{"formula": "VIn3F6", "sg": "Pnnm, #58", "xc": "r²SCAN+U and HSE06", "remark": "has imaginary modes", "electronic permittivity": 4.93, "refractive index": 2.22, "birefringence": 0.949, "reflectance below the gap": 0.143, "electronic polarisability [Å³ per formula unit]": 24.7, "highest polar longitudinal frequency [cm-1]": 542}
{"formula": "AgMgGaF6", "sg": "P-31c", "xc": "DFT-HSE06", "electronic permittivity": 2.11, "refractive index": 1.45, "birefringence": 0.010, "reflectance below the gap": 0.034, "electronic polarisability [Å³ per formula unit]": 7.78}
{"formula": "RuPS", "sg": "P21/c", "xc": "DFT-r2SCAN", "electronic permittivity": 17.0, "ionic permittivity": 6.28, "refractive index": 4.13, "birefringence": 0.118, "reflectance below the gap": 0.372, "electronic polarisability [Å³ per formula unit]": 9.07}
{"formula": "Ba2YWO6", "sg": "P42/m", "xc": "DFT-HSE06", "electronic permittivity": 4.92, "refractive index": 2.22, "birefringence": 0.125, "reflectance below the gap": 0.143, "electronic polarisability [Å³ per formula unit]": 20.2}
{"formula": "Fe2Sr2OS2F2", "sg": "I4/mmm, #139", "xc": "DFT-HSE06", "electronic permittivity": 4.34, "refractive index": 2.08, "birefringence": 0.242, "reflectance below the gap": 0.123, "electronic polarisability [Å³ per formula unit]": 18.3}
{"formula": "WZn3N4", "sg": "I-42m, #121", "xc": "DFT-r2SCAN", "electronic permittivity": 6.46, "ionic permittivity": 6.16, "refractive index": 2.54, "birefringence": 0.014, "reflectance below the gap": 0.190, "electronic polarisability [Å³ per formula unit]": 15.0}
{"formula": "Yb2LiNaF8", "sg": "Cmcm, #63", "xc": "DFT-HSE06", "electronic permittivity": 2.18, "refractive index": 1.48, "birefringence": 0.005, "reflectance below the gap": 0.037, "electronic polarisability [Å³ per formula unit]": 9.90}
{"formula": "BaSrAuBi", "sg": "F-43m", "xc": "DFT-HSE06", "electronic permittivity": 19.1, "refractive index": 4.37, "birefringence": 0.000, "reflectance below the gap": 0.394, "electronic polarisability [Å³ per formula unit]": 27.3}